Calculated properties

Q: What does HSE06-D3//r2SCAN+rVV10 give for the HF/Si(100) adsorption system, bare p(2×2) substrate with buckled dimers (coverage 0.85 per nm², reacted: split into F (on Si) and H (on Si), 1 F-H bond opened) (remark: the same calculation in r2SCAN+rVV10 missed its lab check; other products may be lower)?
A: The reactive chemisorption energy, gas-phase reference (negative = exothermic) is -2.89 eV.

Task: estimate the r2SCAN+rVV10 result for ZrCl4 adsorbed on dried amorphous SiO2, with strained, exposed Si and 1.4 free OH per nm² (coverage 0.69 per nm², reacted: split into ZrCl3 (on O) and Cl (on Si), 1 Zr-Cl bond opened) (remark: this method missed its lab check; one small patch, and a learned potential made the glass; the surface is metastable, as it has a lower form; other products may be lower).
Answer: reactive chemisorption energy, gas-phase reference (negative = exothermic) -2.93 eV

Q: What does RPBE-D3//r2SCAN+rVV10 give for clean monoclinic HfO₂(001) substrate after H₂O adsorption (coverage 0.95 per nm², reacted: split into OH (on Hf) and H (on O), 1 O-H bond opened) (remark: the surface is metastable, as it has a lower form; other products may be lower)?
A: The reactive chemisorption energy, gas-phase reference (negative = exothermic) is -1.80 eV.